Task: estimate the r2SCAN+rVV10 with HSE06 band edges result for Mo (100)/ZnO (101̄0) (remark: this method failed a lab check: a barrier's change between two metals on one substrate).
Answer: Schottky barrier Φn -0.0549 eV and Schottky barrier Φp 2.58 eV

Q: What does r2SCAN+rVV10 give for Fm-3m HfN(100) on P6/mmm ZrB2(0001)?
A: The work per unit area to separate the interface into two free surfaces is 4.21 J/m2, the shortest interfacial contact distance is 2.34 Å and the contact potential difference V_CPD is -3.97 eV.

Task: estimate the r2SCAN+rVV10 result for t-HfO₂ (101) covered by Er (0001).
Answer: shortest interfacial contact distance 2.13 Å and interface dipole Δ -0.113 eV

Q: What does r2SCAN+rVV10 give for TaON (100) covered by Sr₂B₂O₅ (101)?
A: The work per unit area to separate the interface into two free surfaces is 0.445 J/m2, the shortest interfacial contact distance is 2.57 Å and the interface dipole Δ is -1.49 eV.

Task: estimate the r2SCAN meta-GGA result for amorphous SiO2/HfO2 with an oxide layer of 75% Nb and 25% P (remark: a learned potential made the glass).
Answer: ΔVth -0.385 V, thickness increase 3.52 Å and energy difference ΔE per cation relative to the parent oxide crystal -0.258 eV

Q: What does r2SCAN+rVV10 give for P63/mmc LiNbO2(0001) on Fd-3m ZnGa2O4(111)?
A: The work per unit area to separate the interface into two free surfaces is 2.83 J/m2, the shortest interfacial contact distance is 1.77 Å and the interface dipole Δ is -1.59 eV.

Task: estimate the r2SCAN+rVV10 with HSE06 band edges result for Xe (100) deposited on K₂PtCl₄ (001).
Answer: VBO (Xe − K₂PtCl₄) -3.40 eV and CBO (Xe − K₂PtCl₄) 0.498 eV

Q: What does r2SCAN+rVV10 give for monolayer HfS2 on Al(111)?
A: The ideal work of separation (unrelaxed) is 0.508 J/m2, the monolayer–substrate separation is 2.83 Å, the contact work function is 4.11 eV and the ΔE_vac on adding the sheet is 0.981 eV.